DFT-r2SCAN predicts that Cu₃AgCd₂Ge₂S₄Se₄ [C2] has a V/N of 22.1 Å³ per atom.

DFT-PBEsol gives SrPb₂Se₃ [C2/m] a V/N of 29.0 Å³ per atom.

EAM (force field) gives TiTaPt2Al4 [Pmm2] a V/N of 16.4 Å³ per atom.

DFT-PBEsol gives CaCuPtGe₂ [I4̄m2] a V/N of 17.8 Å³ per atom.

DFT-PBEsol predicts that BaGe₇As₁₀P₂ [P1̄] has a V/N of 23.3 Å³ per atom.

OFR2 predicts that Ba₂Ag₆In [P3̄m1] has a V/N of 24.0 Å³ per atom.

DFT-HSE06 predicts that PdNiGe [P2₁/m] has a V/N of 13.4 Å³ per atom.

DFT-PBEsol gives Pd₄Ni₂Si₇Ge [Cm] a V/N of 14.7 Å³ per atom.

DFT-HSE06 gives Mg₁₅Rh₃Cu₂Hg [C2/m] a V/N of 19.5 Å³ per atom.

r2SCAN+rVV10 gives Ir₆Pt₄NiPd [P1̄] a V/N of 14.2 Å³ per atom.

PET-MAD-S 1.6 (machine-learned potential) gives La₂VAsO₈ [I4̄m2] a V/N of 15.1 Å³ per atom.

DFT-PBEsol predicts that NiCuAl₃ [R3m] has a V/N of 13.4 Å³ per atom.

DFT-r2SCAN predicts that LiAlS2 [R3m] has a V/N of 17.4 Å³ per atom.

rVV10 gives Nb2TiSe6 [C2/m] a V/N of 22.6 Å³ per atom.

DFT-PBEsol predicts that ZrTiVN4 [Cmc21] has a V/N of 9.8 Å³ per atom.

DFT-PBEsol predicts that VFeCo₄B₈ [C2/m] has a V/N of 7.6 Å³ per atom.